Simulation summary

crystal & space group & theory & density of states within about 0.2 eV of the Fermi energy [states/eV per atom] \\
\hline
Hg$_{2}$AsI & #160 & DFT-PBEsol & 0.093 \\